Crystal, Case, Theory, Remark, Result
nitrogen substituted for germanium or silicon at the interface between SiO2 and the Si0.75Ge0.25(001) substrate, 1.66×10¹⁴ atoms/cm², r²SCAN, another sort of site lies lower; energies inside the oxide are probably several eV too high; a lone dopant may differ; an idealized interface; this method failed its lab check, "energy for Si-site substitution in the second Si0.75Ge0.25 atomic layer with respect to the main interfacial site 0.00 eV; relative energy E_rel at the silicon site in the 1st atomic plane of Si0.75Ge0.25 (main interface site taken as zero) 5.67 eV; relative total energy with the impurity replacing an interfacial O atom, main interface site as zero -0.67 eV; energy for O-site substitution in the SiO2 interior with respect to the main interfacial site 0.40 eV; energy for Si-site substitution in the SiO2 interior with respect to the main interfacial site 11.78 eV"
La2Sb on a GaSb(100) substrate, -, r²SCAN, -, interface energy -0.91 J/m2
Sc3InN(111) (Pm-3m)/SiS2(100) (Ibam) interface, -, r²SCAN+rVV10, this method failed a lab check: work of separation, interfacial work of separation 1.07 J/m2
"amorphous HfO2 covered by largely disordered Cr3Tl, with 7 O/nm² at the interface", -, r²SCAN with HSE06 band edges, a learned potential made the glass; doubtful, Schottky barrier to the valence band 3.555 eV
TlCl(110) (Pm-3m) on top of MgO(100) (Fm-3m), -, r²SCAN+rVV10 with HSE06 band edges, -, ΔEv (TlCl relative to MgO) 0.37 eV; ΔEc (TlCl relative to MgO) -4.06 eV
amorphous HfO2 covered by GaV, -, r²SCAN, a learned potential made the glass; this method failed a lab check: effective work function on HfO₂, "effective gate work function φm,eff 3.859 eV"
Ag(111) on SrO-terminated SrTiO3(001), -, r²SCAN+rVV10 with HSE06 band edges, -, Schottky barrier to the conduction band 1.46 eV
HfRh on a H-terminated diamond(111) substrate, -, r²SCAN with HSE06 band edges, this method failed its lab check, Schottky barrier to the conduction band 4.33 eV; Schottky barrier to the valence band 0.97 eV
GaAs–In0.375Al0.0625Ga0.5625P heterointerface on a (001) GaAs substrate, -, HSE06 + SOC, -, ΔEc (In0.375Al0.0625Ga0.5625P relative to GaAs) 0.290 eV; ΔEv (GaAs relative to In0.375Al0.0625Ga0.5625P) 0.455 eV; theoretical bandgap of GaAs 1.304 eV; theoretical bandgap of In0.375Al0.0625Ga0.5625P 2.049 eV
TiSe2(0001) (P-3m1)/CuAl2(110) (I4/mcm) interface, -, r²SCAN+rVV10, -, interfacial work of separation 0.79 J/m2; shortest distance across the interface 2.44 Å; work function difference (TiSe2 minus CuAl2) 1.03 eV
amorphous SiZrO4 on top of GaSb, -, r²SCAN with hybrid band edges, a learned potential made the glass; this method failed its lab check, electron injection barrier 2.404 eV; hole injection barrier 4.388 eV
AlxGa1−xN (x = 0.0625)–AlxGa1−xN (x = 0.375) heterointerface on a (0001) GaN substrate, -, HSE06 + SOC, -, ΔEc (Al0.375Ga0.625N relative to Al0.0625Ga0.9375N) 0.343 eV; theoretical bandgap of Al0.0625Ga0.9375N 3.346 eV; theoretical bandgap of Al0.375Ga0.625N 3.881 eV
crystalline Os3Pd on amorphous Al2O3 with 2 O/nm² between them, -, r²SCAN, a learned potential made the glass; this method failed its lab check, "effective gate work function φm,eff 5.050 eV"
Bi(0001) on MoN-terminated MoN(11−20), -, r²SCAN+rVV10, -, interfacial work of separation 1.18 J/m2; film–substrate separation 2.44 Å
Rh(111) on V2O5(001) (shcherbinaite structure), -, r²SCAN+rVV10 with HSE06 band edges, -, Schottky barrier to the conduction band 0.53 eV
Bi on a β-Ga2O3(001) substrate, -, r²SCAN with HSE06 band edges, this method failed its lab check, Schottky barrier to the conduction band 1.16 eV; Schottky barrier to the valence band 3.02 eV
AlP(110) (F-43m)/Bi2Te3(0001) (R-3m) interface, -, r²SCAN+rVV10, -, interfacial work of separation 0.29 J/m2; shortest distance across the interface 2.98 Å; interface dipole barrier 0.58 eV
MgS(100) (Fm-3m)/Cu2CdGeSe4(001) (I-42m) interface, -, r²SCAN+rVV10, -, interfacial work of separation 0.40 J/m2; shortest distance across the interface 2.34 Å; interface dipole barrier -0.65 eV
Ge/Si(111) heterojunction with Be on an interfacial Ge or Si site, 1.95×10¹⁴ atoms/cm², r²SCAN, -, energy of segregation from the silicon interior to the interface -1.15 eV; energy of segregation from the germanium interior to the interface 0.19 eV; E(impurity in Ge) − E(impurity in Si) -1.35 eV
Fm-3m LaN(100) on F-43m SiGe(110), -, r²SCAN+rVV10 with HSE06 band edges, -, ΔEv (LaN relative to SiGe) -0.85 eV; ΔEc (LaN relative to SiGe) -1.22 eV
monolayer HfS2 on NiAl(110), -, r²SCAN+rVV10 with HSE06 band edges, "this method failed a lab check: a barrier's change between two contacts, against spectra", Schottky barrier to the conduction band 0.283 eV; Schottky barrier to the valence band 1.77 eV
Rh2Ge on an AlN(000-1) substrate, -, r²SCAN with HSE06 band edges, this method failed its lab check, Schottky barrier to the conduction band 3.30 eV; Schottky barrier to the valence band 2.31 eV
Pnnm FeP2(010) on Immm Na2PtO2(011), -, r²SCAN+rVV10, -, interfacial work of separation 0.68 J/m2; shortest distance across the interface 2.85 Å; interface dipole barrier 2.81 eV
MoTe2(0001) (P6_3/mmc) covered by CoSi(111) (P2_13), -, r²SCAN+rVV10 with HSE06 band edges, this method failed a lab check: a barrier's change between two metals on one substrate, Schottky barrier to the conduction band 0.39 eV; Schottky barrier to the valence band 0.82 eV